DFT results

LAK on r2SCAN geometries gives an H atom (neighbours Ga at 1.57 Å (which has 3 O), In at 2.06 Å (5 O); nearest O at 2.49 and 2.55 Å) at interstitial H (charge -1; as H on metal; nearest metals Ga at 1.6 Å, In at 2.1 Å, In at 2.7 Å, Zn at 3.3 Å and In at 3.4 Å) in amorphous InGaZnO4 (remark: such values missed their lab check, which had only other elements; a learned potential made the glass; usually not the lowest form at this charge) a ²H quadrupolar coupling constant (C_Q) of 0.087 MHz and an electric-field-gradient (EFG) asymmetry η of 0.25.